compound & case & method & remark & ¹⁷O C_Q [MHz] \\
\hline
a-InGaZnO$_4$ at a low density of 5.24 g/cm³ & O atom (bonded to 2 In, 1 Ga and 1 Zn; 3.84 Å from the defect) at an O vacancy (charge +2; the missing O was bonded to 1 In, 1 Ga and 1 Zn; nearest metals Ga at 2.4 Å, In at 2.5 Å, Zn at 2.6 Å, Ga at 2.8 Å and Zn at 3.3 Å) & LAK on r2SCAN geometries & such values missed their lab check; a learned potential made the glass & 2.83 \\
non-crystalline In–Ga–Zn oxide with [In]:[Ga]:[Zn] = 4:1:1 & O atom (bonded to 4 In at 2.11 to 2.31 Å), pristine, quenched model 6 & r2SCAN with semicore states & such values missed their lab check; a learned potential made the glass & 2.21 \\